DFT results

reaction Ti(N(CH3)2)2* → Ti(N(CH3)2)* + N(CH3)2* on Al-terminated Al3Ti(110) by harmonic transition-state theory on RPBE//rev-vdW-DF2 (remark: the program warned about an electronic state) → log10 of the backward rate constant in s⁻¹ (300 °C, per site at unit coverages) 9.0
the reaction Ti(cyclo[CCHCHCHCHCH])(C6H6)* → Ti(C6H6)* + cyclo[CCHCHCHCHCH]* on Al-terminated γ-TiAl(110) by harmonic transition-state theory on RPBE//rev-vdW-DF2 (remark: may include the slab's own magnetism; the program warned about an electronic state) → log10 of the backward rate constant in s⁻¹ (300 °C, per site at unit coverages) 7.6
MoO₂* → MoO* + O* on Si-terminated tetragonal MoSi₂(112) with 12.1 O/nm² preadsorbed, 1.24 nm² cell by harmonic transition-state theory on rev-vdW-DF2 (remark: this method missed its lab check on clean surfaces' barriers; the surface itself rearranges; the layer rearranges into a higher form than its reference, and a lower one may exist; an adsorbed atom has sunk below the surface; the layer has a lower arrangement that the search missed; may include a further rebuilding of the surface; the products may have a lower form, or attract) → log10 of the backward rate constant in s⁻¹ (300 °C, per site at unit coverages) 6.0
the reaction SiCl3F* → SiCl2F* + Cl* on Si-terminated PtSi(011) (axes b < a < c) by harmonic transition-state theory on RPBE//rev-vdW-DF2 → log10 of the backward rate constant in s⁻¹ (300 °C, per site at unit coverages) -4.8, log10 of the reaction probability per collision from the gas (300 °C) -12.0
the reaction SiH3SiH2SiH2* → SiH2SiH2* + SiH3* on Si/Ti-terminated C54-TiSi2(131) (axes a < b < c) by harmonic transition-state theory on r2SCAN+rVV10//rev-vdW-DF2 (remark: the same calculation in rev-vdW-DF2 missed its lab check on barriers; the path may not begin at the reactant's pose) → log10 of the backward rate constant in s⁻¹ (300 °C, per site at unit coverages) 1.1
decomposition of adsorbed Rh(C₂H₄)₂ to adsorbed Rh(C₂H₄) and adsorbed C₂H₄ on the Rh(211) surface by harmonic transition-state theory on optB88-vdW//rev-vdW-DF2 (remark: the same calculation in rev-vdW-DF2 missed its lab check on barriers; the barrier may be too low, as DFT didn't follow the whole path; an earlier saddle may be higher) → log10 of the backward rate constant in s⁻¹ (300 °C, per site at unit coverages) 4.9
reaction Mo((CH3)3CN)2(C2H5)Cl* → Mo((CH3)3CN)2(C2H4)Cl* + H* on Mo(110) by harmonic transition-state theory on optB88-vdW//rev-vdW-DF2 (remark: the same calculation in rev-vdW-DF2 missed its lab check on barriers) → log10 of the backward rate constant in s⁻¹ (300 °C, per site at unit coverages) 2.7
elementary step WO₂F₂* + * → WOF₂* + O* on tetragonal WSi₂(112) with Si termination by harmonic transition-state theory on r2SCAN+rVV10//rev-vdW-DF2 (remark: the same calculation in rev-vdW-DF2 missed its lab check on barriers; the surface itself rearranges) → log10 of the backward rate constant in s⁻¹ (300 °C, per site at unit coverages) 7.1
surface reaction SiCH₂CHCH₂* → CH₂CHCH₂* + Si* on the Ni-terminated δ-Ni₂Si(100) surface (axes b < a < c) by harmonic transition-state theory on optB88-vdW//rev-vdW-DF2 (remark: the same calculation in rev-vdW-DF2 missed its lab check on barriers; the surface itself rearranges) → log10 of the backward rate constant in s⁻¹ (300 °C, per site at unit coverages) 5.1
reaction of adsorbed MoO₂(NH)Br with adsorbed H to produce adsorbed MoO₂(NH) and HBr on the Mo/N-terminated (001) surface of β-Mo₂N by harmonic transition-state theory on r2SCAN+rVV10//rev-vdW-DF2 (remark: the same calculation in rev-vdW-DF2 missed its lab check on barriers; only an estimate, as no saddle converged) → log10 of the backward rate constant in s⁻¹ (300 °C, per site at unit coverages) 7.5
reaction Ni(iPr-dad)2* + O* → Ni(CH3CH(CH3)NCHCHNC(CH3)CH3)(iPr-dad)* + OH* on Ni(111), iPr-dad: 1,4-diisopropyl-1,4-diazabutadiene by harmonic transition-state theory on RPBE//rev-vdW-DF2 → log10 of the backward rate constant in s⁻¹ (300 °C, per site at unit coverages) -3.4
decomposition of adsorbed Ir(CH₂CHCH₂)₃ to adsorbed Ir(CH₂CHCH₂)₂ and adsorbed CH₂CHCH₂ on the Ir(111) surface by harmonic transition-state theory on RPBE//rev-vdW-DF2 (remark: only an estimate, as no saddle converged) → log10 of the backward rate constant in s⁻¹ (300 °C, per site at unit coverages) -14.6, log10 of the reaction probability per collision from the gas (300 °C) -15.0
bond scission of adsorbed Nb(CH₃)₃ that gives Nb(CH₃)₂* and CH₃* on the Si-terminated (101̄2) surface of NbSi₂ by harmonic transition-state theory on optB88-vdW//rev-vdW-DF2 (remark: the same calculation in rev-vdW-DF2 missed its lab check on barriers; a bond is so stretched that an adsorbate may be little more than its pieces; an earlier saddle may be higher; only an estimate, as no saddle converged) → log10 of the backward rate constant in s⁻¹ (300 °C, per site at unit coverages) 5.4
surface reaction CNH₂_ads → NH₂_ads + C_ads at the Al/Sc-terminated (111) surface of Al₃Sc by harmonic transition-state theory on optB88-vdW//rev-vdW-DF2 (remark: the same calculation in rev-vdW-DF2 missed its lab check on barriers; an adsorbed atom has sunk below the surface) → log10 of the backward rate constant in s⁻¹ (300 °C, per site at unit coverages) -8.2
reaction Ni(acac)2* → Ni(acac)* + acac* on Ni/Si-terminated NiSi(111), acac: acetylacetonate by harmonic transition-state theory on optB88-vdW//rev-vdW-DF2 (remark: the same calculation in rev-vdW-DF2 missed its lab check on barriers; DFT didn't follow the whole path) → log10 of the backward rate constant in s⁻¹ (300 °C, per site at unit coverages) -8.7, log10 of the reaction probability per collision from the gas (300 °C) 0.0
reaction Al(CH3)2* → Al(CH3)* + CH3* on Al/Ni-terminated NiAl(110) precovered with 6.4 CH per nm², 0.94 nm² cell by harmonic transition-state theory on r2SCAN+rVV10//rev-vdW-DF2 (remark: the same calculation in rev-vdW-DF2 missed its lab check on clean surfaces' barriers; the layer rearranges into a lower form than its reference; the layer has a lower arrangement that the search missed) → log10 of the backward rate constant in s⁻¹ (300 °C, per site at unit coverages) 8.9